First-principles data

AlMeCl2 adsorbed on bare Si(100), with buckled dimers (p(2×2)), coverage 0.85 per nm², intact by RPBE-D3//r²SCAN+rVV10 (remark: the same calculation in r2SCAN+rVV10 missed its lab check; counts from the monomer, though the vapour can be largely dimers; at best metastable, as a reacted form is lower in r2SCAN+rVV10) => electronic adsorption energy ΔE$_{ads}$, exothermic negative -1.78 eV
Ga DB (As_2O back-bonded) near Al$_2$O$_3$/In$_{0.5}$Ga$_{0.5}$As(001) with cation termination, 0.4 Å into the In0.5Ga0.5As from interface 1, the upper cation-terminated (001) face of In0.5Ga0.5As against Al2O3 by TASK (remark: one site in one model; the same calculation in HSE06 failed its lab check on Si and SiC) => (+1/0) charge transition level above the VBM of In$_{0.5}$Ga$_{0.5}$As 0.64 eV